DFT results

According to r2SCAN, NiAlIn (No. 216) (remark: doubtful) has a density of states N(E) averaged over approximately E_F ± 0.4 eV of 0.385 states/eV per atom.

At the HSE06 level, Cu3BiSe4 (No. 121) shows a density of states N(E) averaged over approximately E_F ± 0.4 eV of 0.280 states/eV per atom.